Simulation summary

Au2In in I4/mcm, (101) surface, 9.1 Å film
functional: HSE12s
electron work function: 4.52 eV